Relaxed structures from a DFT study of S on Ta's site at the 1/2⟨111⟩ 71° mixed dislocation in Ta (Im-3m)

They can include metastable forms and reference structures, such as a clean host or a free molecule. Learned potentials proposed many of the starting structures, and made any amorphous part.

The defect in the dipole's cell (STa413), relaxed in PBEsol with the first 219 atoms held:
414
Lattice="30.8487 0 -0.4737 1.2608 27.9065 0.4453 0 0 8.5265" pbc="T T T"
Ta 30.353 10.195 -0.191
Ta 30.56 5.538 -0.113
Ta 26.447 7.771 -0.126
Ta 18.468 7.927 -0.065
Ta 22.48 10.155 -0.084
Ta 14.782 10.532 0.032
Ta 14.874 15.332 0.028
Ta 7.152 10.682 0.148
Ta 10.999 13.112 0.087
Ta 7.092 15.407 0.147
Ta 3.541 8.005 0.234
Ta 10.897 8.396 0.165
Ta 3.28 12.8 0.208
Ta 4.018 3.467 0.433
Ta 8.194 5.916 0.442
Ta 8.321 1.388 0.553
Ta 12.544 3.618 0.685
Ta 16.938 5.655 0.817
Ta 29.119 7.811 0.797
Ta 25.105 10.104 0.831
Ta 21.11 7.844 0.857
Ta 17.312 10.373 0.935
Ta 13.34 8.198 1.018
Ta 13.573 13.009 0.996
Ta 13.613 17.757 0.997
Ta 9.647 20.142 1.04
Ta 5.534 22.376 1.026
Ta 9.606 24.735 1.019
Ta 5.402 26.893 0.951
Ta 6.077 8.172 1.098
Ta 9.707 10.812 1.052
Ta 5.829 12.969 1.112
Ta 9.69 15.467 1.05
Ta 5.74 17.719 1.105
Ta 13.751 26.983 1.077
Ta 2.086 10.318 1.183
Ta 2.459 5.63 1.303
Ta 2.677 1.157 1.415
Ta 6.875 3.611 1.431
Ta 11.108 1.388 1.567
Ta 15.388 3.482 1.689
Ta 11.217 5.923 1.664
Ta 27.736 10.117 1.745
Ta 27.831 5.48 1.782
Ta 19.676 5.563 1.765
Ta 23.771 7.785 1.788
Ta 19.88 10.25 1.843
Ta 15.867 8.04 1.885
Ta 8.526 8.387 1.937
Ta 16.119 12.861 1.906
Ta 8.203 26.988 1.936
Ta 12.26 10.707 1.957
Ta 8.401 13.1 2.016
Ta 12.291 15.434 1.957
Ta 8.356 17.796 2.011
Ta 12.322 20.127 1.968
Ta 8.263 22.433 1.974
Ta 12.353 24.729 1.994
Ta 4.626 10.489 2.079
Ta 0.728 12.636 2.148
Ta 4.515 15.278 2.082
Ta 0.925 7.888 2.187
Ta 1.184 3.33 2.306
Ta 5.258 5.752 2.266
Ta 5.515 1.293 2.397
Ta 9.711 3.66 2.478
Ta 13.907 1.295 2.568
Ta 30.56 5.538 2.73
Ta 14.147 5.773 2.69
Ta 26.447 7.771 2.716
Ta 30.353 10.195 2.651
Ta 18.468 7.927 2.778
Ta 22.48 10.155 2.758
Ta 14.782 10.532 2.874
Ta 10.998 13.112 2.929
Ta 14.874 15.332 2.871
Ta 10.988 17.809 2.925
Ta 10.982 22.448 2.926
Ta 6.848 24.683 2.892
Ta 10.978 27.022 2.926
Ta 10.897 8.396 3.007
Ta 7.152 10.682 2.99
Ta 7.092 15.407 2.989
Ta 6.974 20.103 2.959
Ta 3.541 8.005 3.076
Ta 3.28 12.8 3.051
Ta 4.018 3.467 3.275
Ta 8.194 5.916 3.284
Ta 8.321 1.388 3.396
Ta 12.544 3.618 3.527
Ta 29.119 7.81 3.639
Ta 16.938 5.655 3.659
Ta 21.11 7.844 3.699
Ta 25.105 10.104 3.673
Ta 17.312 10.373 3.777
Ta 13.573 13.009 3.838
Ta 13.613 17.757 3.839
Ta 5.402 26.893 3.793
Ta 6.078 8.172 3.94
Ta 13.341 8.199 3.86
Ta 9.707 10.812 3.894
Ta 9.69 15.466 3.893
Ta 5.74 17.719 3.947
Ta 9.647 20.142 3.882
Ta 5.534 22.376 3.869
Ta 9.606 24.735 3.861
Ta 13.751 26.983 3.919
Ta 2.086 10.318 4.026
Ta 5.829 12.969 3.954
Ta 2.459 5.63 4.145
Ta 2.677 1.157 4.257
Ta 6.875 3.611 4.273
Ta 11.108 1.388 4.409
Ta 15.388 3.482 4.531
Ta 11.216 5.923 4.506
Ta 27.831 5.48 4.624
Ta 19.676 5.563 4.607
Ta 23.771 7.785 4.63
Ta 27.736 10.117 4.587
Ta 15.867 8.04 4.727
Ta 19.88 10.25 4.685
Ta 16.119 12.861 4.748
Ta 8.527 8.387 4.779
Ta 12.26 10.707 4.799
Ta 12.291 15.434 4.799
Ta 12.322 20.127 4.81
Ta 8.263 22.433 4.816
Ta 12.353 24.729 4.836
Ta 8.203 26.988 4.778
Ta 4.626 10.489 4.921
Ta 8.401 13.1 4.858
Ta 4.515 15.278 4.924
Ta 8.356 17.796 4.853
Ta 0.925 7.888 5.029
Ta 0.728 12.636 4.99
Ta 1.184 3.33 5.148
Ta 5.258 5.752 5.108
Ta 5.515 1.293 5.239
Ta 9.711 3.66 5.32
Ta 13.907 1.295 5.41
Ta 14.147 5.773 5.532
Ta 30.353 10.195 5.493
Ta 30.56 5.538 5.572
Ta 26.447 7.771 5.558
Ta 18.468 7.927 5.62
Ta 22.48 10.155 5.601
Ta 14.782 10.532 5.716
Ta 14.874 15.332 5.713
Ta 6.848 24.683 5.734
Ta 10.897 8.396 5.849
Ta 7.152 10.682 5.833
Ta 10.999 13.113 5.771
Ta 7.092 15.407 5.831
Ta 10.988 17.809 5.767
Ta 6.974 20.103 5.801
Ta 10.982 22.448 5.768
Ta 10.978 27.022 5.768
Ta 3.541 8.005 5.918
Ta 3.28 12.8 5.893
Ta 4.018 3.467 6.117
Ta 8.194 5.916 6.127
Ta 8.321 1.388 6.238
Ta 12.544 3.618 6.369
Ta 16.938 5.655 6.501
Ta 21.11 7.843 6.541
Ta 29.119 7.811 6.482
Ta 25.105 10.104 6.515
Ta 17.312 10.373 6.619
Ta 5.402 26.893 6.635
Ta 13.341 8.198 6.702
Ta 9.707 10.812 6.736
Ta 13.573 13.009 6.68
Ta 9.69 15.467 6.735
Ta 13.613 17.757 6.681
Ta 9.647 20.142 6.724
Ta 5.534 22.376 6.711
Ta 9.606 24.735 6.703
Ta 6.077 8.172 6.782
Ta 5.829 12.969 6.796
Ta 5.74 17.719 6.789
Ta 13.751 26.983 6.761
Ta 2.086 10.318 6.868
Ta 2.459 5.63 6.987
Ta 2.677 1.157 7.099
Ta 6.875 3.611 7.115
Ta 11.108 1.388 7.251
Ta 11.217 5.923 7.347
Ta 15.388 3.482 7.373
Ta 19.676 5.563 7.45
Ta 27.736 10.117 7.43
Ta 27.831 5.48 7.467
Ta 23.771 7.785 7.473
Ta 19.88 10.25 7.527
Ta 15.867 8.04 7.57
Ta 8.527 8.387 7.621
Ta 12.26 10.707 7.641
Ta 16.119 12.861 7.591
Ta 12.291 15.434 7.642
Ta 8.203 26.988 7.62
Ta 8.401 13.1 7.7
Ta 8.356 17.796 7.695
Ta 12.322 20.127 7.653
Ta 8.263 22.433 7.659
Ta 12.353 24.729 7.678
Ta 4.626 10.49 7.763
Ta 0.728 12.636 7.832
Ta 4.515 15.278 7.767
Ta 0.925 7.888 7.871
Ta 1.184 3.33 7.99
Ta 5.258 5.752 7.95
Ta 5.515 1.293 8.081
Ta 9.712 3.66 8.162
Ta 13.907 1.295 8.252
Ta 14.147 5.772 8.374
Ta 10.988 17.809 8.61
Ta 6.974 20.103 8.643
Ta 10.982 22.448 8.611
Ta 6.848 24.683 8.577
Ta 10.978 27.022 8.611
Ta 22.351 0.908 -0.168
Ta 18.213 3.344 -0.181
Ta 30.253 14.947 -0.195
Ta 26.484 3.169 -0.101
Ta 22.396 5.491 -0.124
Ta 26.402 12.46 -0.134
Ta 22.528 14.905 -0.088
Ta 26.369 17.149 -0.116
Ta 30.69 1.023 -0.034
Ta 18.661 12.704 -0.025
Ta 19.135 22.245 0.084
Ta 23.545 24.249 0.223
Ta 19.368 26.741 0.193
Ta 27.78 26.513 0.36
Ta 28.077 22.004 0.511
Ta 16.735 1.159 0.708
Ta 25.116 0.875 0.836
Ta 20.991 3.237 0.789
Ta 25.111 5.46 0.831
Ta 28.998 12.511 0.772
Ta 25.097 14.822 0.833
Ta 28.926 17.248 0.773
Ta 25.126 19.514 0.816
Ta 29.242 3.228 0.866
Ta 21.224 12.578 0.886
Ta 17.431 15.19 0.941
Ta 21.295 17.35 0.887
Ta 17.608 19.98 0.974
Ta 13.695 22.418 1.036
Ta 1.258 24.459 0.96
Ta 1.704 19.899 1.142
Ta 21.888 22.102 1.08
Ta 17.884 24.561 1.085
Ta 1.958 15.114 1.179
Ta 22.192 26.599 1.182
Ta 26.472 24.284 1.329
Ta 30.592 26.626 1.369
Ta 30.888 22.161 1.501
Ta 19.561 1.021 1.689
Ta 31.454 17.425 1.678
Ta 27.893 0.929 1.83
Ta 23.742 3.176 1.764
Ta 23.807 12.481 1.797
Ta 27.685 14.829 1.752
Ta 23.826 17.212 1.798
Ta 27.518 19.565 1.82
Ta 19.977 15.041 1.851
Ta 16.207 17.657 1.912
Ta 20.198 19.845 1.872
Ta 4.071 24.587 1.929
Ta 4.32 20.019 2.041
Ta 16.408 22.351 1.988
Ta 25.023 22.016 2.061
Ta 20.707 24.424 2.052
Ta 16.545 26.885 2.062
Ta 24.982 26.515 2.19
Ta 29.27 24.307 2.339
Ta 30.253 14.952 2.647
Ta 29.995 19.748 2.642
Ta 22.352 0.923 2.678
Ta 26.487 3.177 2.742
Ta 18.213 3.345 2.661
Ta 22.397 5.494 2.719
Ta 26.403 12.456 2.711
Ta 26.377 17.143 2.726
Ta 22.752 19.728 2.698
Ta 30.694 1.027 2.81
Ta 18.662 12.709 2.816
Ta 22.528 14.895 2.757
Ta 18.768 17.521 2.816
Ta 2.576 26.763 2.819
Ta 14.978 20.069 2.898
Ta 19.147 22.248 2.929
Ta 2.802 22.28 2.928
Ta 3.152 17.592 3.043
Ta 23.556 24.264 3.031
Ta 15.106 24.671 2.963
Ta 19.364 26.747 3.035
Ta 27.785 26.524 3.22
Ta 27.929 22.011 3.325
Ta 16.732 1.162 3.549
Ta 20.991 3.242 3.632
Ta 28.997 12.515 3.614
Ta 28.923 17.248 3.621
Ta 25.172 19.563 3.644
Ta 25.118 0.883 3.682
Ta 29.242 3.229 3.711
Ta 25.111 5.462 3.674
Ta 21.224 12.572 3.728
Ta 25.103 14.826 3.678
Ta 21.309 17.367 3.729
Ta 17.431 15.191 3.783
Ta 17.617 19.977 3.813
Ta 1.255 24.454 3.801
Ta 21.907 22.118 3.897
Ta 13.697 22.418 3.878
Ta 17.887 24.563 3.932
Ta 1.956 15.114 4.021
Ta 1.698 19.904 3.985
Ta 22.192 26.613 4.015
Ta 26.403 24.244 4.141
Ta 30.587 26.623 4.213
Ta 30.87 22.163 4.341
Ta 19.555 1.024 4.53
Ta 31.451 17.428 4.515
Ta 23.743 3.174 4.609
Ta 23.808 12.488 4.641
Ta 27.683 14.837 4.596
Ta 23.836 17.212 4.632
Ta 27.882 0.914 4.672
Ta 19.979 15.035 4.691
Ta 27.525 19.554 4.709
Ta 20.2 19.854 4.71
Ta 16.208 17.657 4.754
Ta 24.771 22.06 4.83
Ta 16.411 22.35 4.829
Ta 4.072 24.588 4.771
Ta 4.32 20.02 4.881
Ta 20.691 24.426 4.892
Ta 16.546 26.885 4.905
Ta 24.996 26.517 5.03
Ta 29.25 24.308 5.178
Ta 22.35 0.913 5.523
Ta 18.215 3.343 5.504
Ta 30.253 14.947 5.487
Ta 22.719 19.639 5.534
Ta 30.009 19.742 5.482
Ta 26.487 3.171 5.584
Ta 22.397 5.492 5.561
Ta 26.403 12.459 5.551
Ta 22.529 14.905 5.601
Ta 26.354 17.19 5.586
Ta 30.687 1.022 5.651
Ta 18.663 12.708 5.658
Ta 18.769 17.52 5.656
Ta 14.975 20.069 5.738
Ta 2.574 26.762 5.662
Ta 19.136 22.248 5.773
Ta 2.802 22.281 5.768
Ta 23.484 24.341 5.843
Ta 15.104 24.669 5.805
Ta 3.153 17.591 5.884
Ta 19.365 26.748 5.881
Ta 27.763 26.492 6.066
Ta 28.082 21.991 6.167
Ta 16.733 1.159 6.392
Ta 25.111 0.866 6.524
Ta 20.994 3.236 6.476
Ta 25.111 5.46 6.516
Ta 28.997 12.514 6.457
Ta 25.1 14.829 6.519
Ta 28.923 17.242 6.451
Ta 29.243 3.23 6.55
Ta 21.226 12.575 6.57
Ta 17.429 15.191 6.624
Ta 21.297 17.342 6.575
Ta 25.124 19.825 6.581
Ta 1.257 24.454 6.645
Ta 17.605 19.976 6.656
Ta 21.936 22.083 6.723
Ta 13.694 22.418 6.72
Ta 1.711 19.901 6.827
Ta 17.884 24.563 6.773
Ta 1.957 15.115 6.864
Ta 22.182 26.603 6.871
Ta 26.353 24.12 6.992
Ta 30.586 26.616 7.053
Ta 30.903 22.158 7.188
S 24.448 22.395 7.305
Ta 19.557 1.018 7.372
Ta 23.741 3.172 7.449
Ta 27.683 14.838 7.433
Ta 31.457 17.426 7.362
Ta 27.884 0.914 7.511
Ta 23.808 12.484 7.483
Ta 19.972 15.029 7.534
Ta 23.84 17.255 7.465
Ta 27.556 19.524 7.514
Ta 20.181 19.85 7.543
Ta 16.205 17.656 7.595
Ta 4.071 24.588 7.612
Ta 4.323 20.018 7.723
Ta 16.412 22.35 7.672
Ta 20.708 24.4 7.739
Ta 16.543 26.885 7.746
Ta 24.995 26.456 7.873
Ta 29.25 24.294 8.014
Ta 30.012 19.75 8.329
Ta 22.666 19.636 8.404
Ta 18.764 17.522 8.5
Ta 2.579 26.764 8.503
Ta 14.978 20.068 8.581
Ta 2.808 22.281 8.611
Ta 15.105 24.669 8.647
Ta 3.154 17.589 8.726

The defect in the dipole's cell (STa413), relaxed in PBEsol with the first 228 atoms held:
414
Lattice="30.8487 0 -0.4737 1.2608 27.9065 0.4453 0 0 8.5265" pbc="T T T"
Ta 14.874 15.332 0.028
Ta 7.152 10.682 0.148
Ta 10.999 13.112 0.087
Ta 7.092 15.407 0.147
Ta 19.155 22.257 0.098
Ta 10.897 8.396 0.165
Ta 3.28 12.8 0.208
Ta 4.018 3.467 0.433
Ta 8.194 5.916 0.442
Ta 27.9 21.998 0.473
Ta 8.321 1.388 0.553
Ta 12.544 3.618 0.685
Ta 25.194 19.517 0.75
Ta 13.573 13.009 0.996
Ta 13.613 17.757 0.997
Ta 17.624 19.985 0.979
Ta 9.647 20.142 1.04
Ta 5.534 22.376 1.026
Ta 13.698 22.417 1.038
Ta 1.227 24.447 0.955
Ta 9.606 24.735 1.019
Ta 5.402 26.893 0.951
Ta 6.077 8.172 1.098
Ta 9.707 10.812 1.052
Ta 5.829 12.969 1.112
Ta 9.69 15.467 1.05
Ta 5.74 17.719 1.105
Ta 21.946 22.139 1.067
Ta 17.883 24.565 1.094
Ta 13.751 26.983 1.077
Ta 1.963 15.114 1.179
Ta 1.703 19.909 1.154
Ta 2.677 1.157 1.415
Ta 6.875 3.611 1.431
Ta 30.835 22.162 1.491
Ta 11.108 1.388 1.567
Ta 11.217 5.923 1.664
Ta 31.465 17.425 1.678
Ta 27.564 19.526 1.82
Ta 8.526 8.387 1.937
Ta 16.213 17.662 1.913
Ta 20.225 19.872 1.871
Ta 4.061 24.584 1.924
Ta 8.203 26.988 1.936
Ta 12.26 10.707 1.957
Ta 8.401 13.1 2.016
Ta 12.291 15.434 1.957
Ta 8.356 17.796 2.011
Ta 4.319 20.026 2.043
Ta 12.322 20.127 1.968
Ta 16.417 22.349 1.992
Ta 8.263 22.433 1.974
Ta 12.353 24.729 1.994
Ta 4.626 10.489 2.079
Ta 4.515 15.278 2.082
Ta 24.877 21.99 2.094
Ta 20.705 24.43 2.068
Ta 16.543 26.885 2.065
Ta 5.258 5.752 2.266
Ta 29.218 24.302 2.327
Ta 5.515 1.293 2.397
Ta 9.711 3.66 2.478
Ta 13.907 1.295 2.568
Ta 22.75 19.713 2.738
Ta 30.013 19.743 2.659
Ta 18.779 17.539 2.821
Ta 2.568 26.757 2.815
Ta 10.998 13.112 2.929
Ta 14.874 15.332 2.871
Ta 10.988 17.809 2.925
Ta 14.983 20.069 2.899
Ta 2.786 22.284 2.927
Ta 19.155 22.257 2.94
Ta 10.982 22.448 2.926
Ta 6.848 24.683 2.892
Ta 10.978 27.022 2.926
Ta 10.897 8.396 3.007
Ta 7.152 10.682 2.99
Ta 7.092 15.407 2.989
Ta 3.157 17.596 3.046
Ta 6.974 20.103 2.959
Ta 15.106 24.668 2.965
Ta 3.28 12.8 3.051
Ta 4.018 3.467 3.275
Ta 8.194 5.916 3.284
Ta 27.9 21.998 3.315
Ta 8.321 1.388 3.396
Ta 12.544 3.618 3.527
Ta 25.193 19.517 3.592
Ta 13.573 13.009 3.838
Ta 13.613 17.757 3.839
Ta 17.624 19.985 3.821
Ta 1.227 24.447 3.798
Ta 5.402 26.893 3.793
Ta 6.078 8.172 3.94
Ta 9.707 10.812 3.894
Ta 9.69 15.466 3.893
Ta 5.74 17.719 3.947
Ta 9.647 20.142 3.882
Ta 21.946 22.139 3.909
Ta 5.534 22.376 3.869
Ta 13.698 22.417 3.88
Ta 17.883 24.565 3.937
Ta 9.606 24.735 3.861
Ta 13.751 26.983 3.919
Ta 5.829 12.969 3.954
Ta 1.963 15.114 4.021
Ta 1.703 19.909 3.996
Ta 2.677 1.157 4.257
Ta 6.875 3.611 4.273
Ta 30.835 22.162 4.333
Ta 11.108 1.388 4.409
Ta 11.216 5.923 4.506
Ta 31.465 17.425 4.52
Ta 27.564 19.526 4.662
Ta 20.225 19.872 4.714
Ta 8.527 8.387 4.779
Ta 12.26 10.707 4.799
Ta 12.291 15.434 4.799
Ta 16.213 17.662 4.755
Ta 12.322 20.127 4.81
Ta 16.417 22.349 4.834
Ta 8.263 22.433 4.816
Ta 4.061 24.584 4.767
Ta 12.353 24.729 4.836
Ta 8.203 26.988 4.778
Ta 4.626 10.489 4.921
Ta 8.401 13.1 4.858
Ta 4.515 15.278 4.924
Ta 8.356 17.796 4.853
Ta 4.319 20.026 4.885
Ta 24.877 21.99 4.937
Ta 20.705 24.43 4.911
Ta 16.543 26.885 4.907
Ta 5.258 5.752 5.108
Ta 5.515 1.293 5.239
Ta 29.218 24.302 5.169
Ta 9.711 3.66 5.32
Ta 13.907 1.295 5.41
Ta 30.013 19.743 5.501
Ta 22.75 19.713 5.581
Ta 14.874 15.332 5.713
Ta 18.779 17.539 5.664
Ta 14.984 20.069 5.741
Ta 6.848 24.683 5.734
Ta 2.568 26.757 5.657
Ta 10.897 8.396 5.849
Ta 7.152 10.682 5.833
Ta 10.999 13.113 5.771
Ta 7.092 15.407 5.831
Ta 10.988 17.809 5.767
Ta 6.974 20.103 5.801
Ta 2.786 22.284 5.769
Ta 19.155 22.257 5.782
Ta 10.982 22.448 5.768
Ta 15.106 24.668 5.807
Ta 10.978 27.022 5.768
Ta 3.28 12.8 5.893
Ta 3.157 17.596 5.889
Ta 4.018 3.467 6.117
Ta 8.194 5.916 6.127
Ta 8.321 1.388 6.238
Ta 27.899 21.998 6.158
Ta 12.544 3.618 6.369
Ta 25.194 19.517 6.434
Ta 1.227 24.447 6.64
Ta 5.402 26.893 6.635
Ta 9.707 10.812 6.736
Ta 13.573 13.009 6.68
Ta 9.69 15.467 6.735
Ta 13.613 17.757 6.681
Ta 17.624 19.985 6.663
Ta 9.647 20.142 6.724
Ta 5.534 22.376 6.711
Ta 13.698 22.417 6.722
Ta 9.606 24.735 6.703
Ta 6.077 8.172 6.782
Ta 5.829 12.969 6.796
Ta 5.74 17.719 6.789
Ta 1.703 19.909 6.838
Ta 21.946 22.139 6.751
Ta 17.883 24.565 6.779
Ta 13.751 26.983 6.761
Ta 1.963 15.114 6.864
Ta 2.677 1.157 7.099
Ta 6.875 3.611 7.115
Ta 30.835 22.162 7.175
Ta 11.108 1.388 7.251
Ta 11.217 5.923 7.347
Ta 31.465 17.425 7.362
Ta 27.564 19.526 7.504
Ta 8.527 8.387 7.621
Ta 12.26 10.707 7.641
Ta 12.291 15.434 7.642
Ta 16.213 17.662 7.598
Ta 20.225 19.872 7.555
Ta 4.061 24.584 7.609
Ta 8.203 26.988 7.62
Ta 8.401 13.1 7.7
Ta 8.356 17.796 7.695
Ta 4.319 20.026 7.727
Ta 12.322 20.127 7.653
Ta 16.417 22.349 7.676
Ta 8.263 22.433 7.659
Ta 12.353 24.729 7.678
Ta 16.543 26.885 7.75
Ta 4.626 10.49 7.763
Ta 4.515 15.278 7.767
Ta 24.877 21.99 7.778
Ta 20.705 24.43 7.752
Ta 5.258 5.752 7.95
Ta 29.218 24.303 8.01
Ta 5.515 1.293 8.081
Ta 9.712 3.66 8.162
Ta 13.907 1.295 8.252
Ta 30.014 19.743 8.343
Ta 22.751 19.713 8.422
Ta 18.779 17.539 8.505
Ta 2.568 26.757 8.5
Ta 10.988 17.809 8.61
Ta 6.974 20.103 8.643
Ta 14.983 20.069 8.584
Ta 2.786 22.284 8.612
Ta 10.982 22.448 8.611
Ta 6.848 24.683 8.577
Ta 15.106 24.668 8.65
Ta 10.978 27.022 8.611
Ta 3.157 17.596 8.731
Ta 22.343 0.929 -0.165
Ta 18.209 3.352 -0.18
Ta 30.351 10.197 -0.194
Ta 30.264 14.944 -0.198
Ta 26.484 3.18 -0.101
Ta 22.397 5.508 -0.121
Ta 30.554 5.54 -0.118
Ta 26.433 7.782 -0.129
Ta 18.474 7.932 -0.054
Ta 22.487 10.146 -0.113
Ta 26.399 12.448 -0.131
Ta 22.52 14.904 -0.089
Ta 30.692 1.02 -0.036
Ta 14.779 10.531 0.034
Ta 18.66 12.712 -0.031
Ta 3.54 8.004 0.232
Ta 23.55 24.293 0.231
Ta 19.361 26.751 0.204
Ta 27.773 26.524 0.362
Ta 16.728 1.161 0.71
Ta 25.111 0.893 0.831
Ta 20.984 3.246 0.789
Ta 16.944 5.658 0.824
Ta 29.116 7.816 0.791
Ta 28.998 12.505 0.77
Ta 25.093 14.802 0.829
Ta 28.94 17.228 0.768
Ta 29.242 3.235 0.865
Ta 25.102 5.48 0.855
Ta 21.132 7.856 0.891
Ta 25.089 10.093 0.863
Ta 17.312 10.376 0.938
Ta 21.217 12.586 0.874
Ta 17.429 15.2 0.939
Ta 21.31 17.382 0.88
Ta 13.343 8.198 1.021
Ta 2.088 10.319 1.181
Ta 22.185 26.616 1.189
Ta 2.458 5.629 1.301
Ta 26.382 24.253 1.28
Ta 30.578 26.621 1.361
Ta 19.548 1.027 1.689
Ta 15.392 3.485 1.69
Ta 27.729 10.129 1.745
Ta 27.686 14.804 1.743
Ta 27.889 0.928 1.822
Ta 23.747 3.183 1.762
Ta 27.824 5.475 1.779
Ta 19.678 5.579 1.771
Ta 19.866 10.248 1.843
Ta 23.811 12.489 1.793
Ta 19.971 15.056 1.845
Ta 23.832 17.204 1.799
Ta 23.758 7.811 1.876
Ta 15.878 8.042 1.891
Ta 16.118 12.861 1.908
Ta 0.725 12.633 2.148
Ta 0.926 7.888 2.182
Ta 24.985 26.525 2.191
Ta 1.181 3.331 2.305
Ta 30.35 10.192 2.65
Ta 30.26 14.944 2.645
Ta 22.339 0.931 2.678
Ta 26.488 3.176 2.736
Ta 18.215 3.352 2.662
Ta 22.373 5.456 2.689
Ta 30.556 5.541 2.725
Ta 14.151 5.775 2.692
Ta 26.496 7.775 2.68
Ta 22.441 10.232 2.699
Ta 26.391 12.433 2.714
Ta 26.386 17.098 2.706
Ta 30.691 1.022 2.806
Ta 18.493 7.935 2.792
Ta 18.659 12.712 2.812
Ta 22.518 14.904 2.755
Ta 14.783 10.53 2.877
Ta 19.363 26.754 3.048
Ta 3.538 8.005 3.076
Ta 23.55 24.294 3.073
Ta 27.772 26.526 3.204
Ta 16.73 1.164 3.553
Ta 20.983 3.244 3.644
Ta 29.121 7.816 3.646
Ta 28.995 12.501 3.613
Ta 28.94 17.231 3.609
Ta 25.112 0.893 3.676
Ta 29.241 3.236 3.709
Ta 25.109 5.466 3.666
Ta 16.951 5.659 3.666
Ta 21.188 7.868 3.712
Ta 25.049 10.053 3.684
Ta 21.213 12.595 3.731
Ta 25.092 14.792 3.673
Ta 21.311 17.379 3.723
Ta 17.319 10.37 3.784
Ta 17.432 15.197 3.782
Ta 13.342 8.198 3.861
Ta 2.086 10.32 4.024
Ta 22.187 26.617 4.031
Ta 2.457 5.629 4.143
Ta 26.382 24.254 4.121
Ta 30.578 26.622 4.202
Ta 19.55 1.028 4.529
Ta 15.391 3.484 4.532
Ta 23.735 3.192 4.605
Ta 27.82 5.492 4.622
Ta 19.7 5.582 4.61
Ta 27.711 10.11 4.584
Ta 23.796 12.452 4.636
Ta 27.688 14.808 4.586
Ta 23.832 17.204 4.641
Ta 27.887 0.929 4.667
Ta 15.875 8.041 4.734
Ta 19.909 10.244 4.685
Ta 19.974 15.049 4.688
Ta 16.118 12.86 4.75
S 24.02 7.323 5.033
Ta 0.923 7.888 5.023
Ta 0.727 12.635 4.99
Ta 24.986 26.524 5.033
Ta 1.183 3.33 5.148
Ta 22.344 0.929 5.519
Ta 18.214 3.355 5.502
Ta 14.151 5.774 5.534
Ta 30.347 10.195 5.489
Ta 26.396 12.443 5.541
Ta 30.261 14.941 5.486
Ta 26.384 17.098 5.547
Ta 30.691 1.023 5.647
Ta 26.483 3.183 5.577
Ta 22.38 5.487 5.571
Ta 30.552 5.538 5.567
Ta 26.449 7.784 5.561
Ta 18.481 7.934 5.615
Ta 22.508 10.112 5.56
Ta 22.522 14.898 5.597
Ta 14.784 10.533 5.718
Ta 18.663 12.709 5.655
Ta 3.541 8.004 5.918
Ta 23.55 24.295 5.916
Ta 19.359 26.751 5.89
Ta 27.771 26.526 6.046
Ta 16.73 1.163 6.395
Ta 25.114 0.896 6.515
Ta 20.979 3.237 6.479
Ta 29.238 3.235 6.549
Ta 16.945 5.662 6.507
Ta 29.124 7.815 6.48
Ta 28.994 12.504 6.454
Ta 25.094 14.792 6.512
Ta 28.94 17.229 6.45
Ta 25.119 5.442 6.551
Ta 21.076 7.85 6.581
Ta 25.124 10.138 6.554
Ta 17.318 10.369 6.622
Ta 21.223 12.572 6.556
Ta 17.433 15.199 6.624
Ta 21.309 17.378 6.565
Ta 13.345 8.199 6.704
Ta 2.086 10.317 6.865
Ta 22.185 26.618 6.874
Ta 2.457 5.63 6.986
Ta 26.382 24.253 6.965
Ta 30.576 26.624 7.045
Ta 19.55 1.03 7.377
Ta 15.39 3.484 7.374
Ta 27.738 10.116 7.428
Ta 27.69 14.815 7.428
Ta 27.889 0.928 7.508
Ta 23.732 3.182 7.451
Ta 27.826 5.488 7.467
Ta 19.681 5.561 7.453
Ta 23.766 7.793 7.518
Ta 19.886 10.255 7.523
Ta 23.794 12.474 7.476
Ta 19.975 15.045 7.532
Ta 23.832 17.202 7.482
Ta 15.87 8.042 7.577
Ta 16.121 12.857 7.591
Ta 0.727 12.635 7.831
Ta 0.921 7.889 7.87
Ta 24.986 26.524 7.874
Ta 1.18 3.331 7.989
Ta 14.147 5.774 8.377
Ta 26.387 17.102 8.39
